Simulation summary

At the PBE0-D3(BJ)//ωB97X-D3(BJ) level, gaseous AsCl2(NEt2) (name: dichloro(diethylamino)arsine) (remark: not checked against measurements; the ion is at best metastable) shows an adiabatic ionization energy of 8.07 eV.
At the r²SCAN+rVV10 level, a single Rh adatom on Rh(111) with Al in a quarter of its top layer (remark: not checked against measurements; the slab's magnetism may be an artefact; the added element's arrangement is assumed) shows an activation energy for adatom hopping along the easiest direction of 0.317 eV.
At the r²SCAN-D4//ωB97X-D3(BJ) level, the gas-phase dissociative ionization e⁻ + SiMe2F → SiMeF + CH3⁺ + 2 e⁻ (remark: not checked against measurements) shows a thermochemical threshold E_th(0 K) of 12.63 eV.
According to r²SCAN+rVV10, a lone Ru adatom on otherwise adsorbate-free α-Al₂O₃(0001) (remark: functionals disagree on its spin) has a d_min(adatom–O) at the saddle point of the lowest-energy hopping path of 2.30 angstrom, a z_TS − z_top(clean) for the lowest-barrier hop of 1.87 angstrom, a q_Bader at the saddle point of the easiest hop of 0.00 e and an absolute Hirshfeld spin moment of the adatom at the saddle point of the easiest hop of 3.61 Bohr magnetons.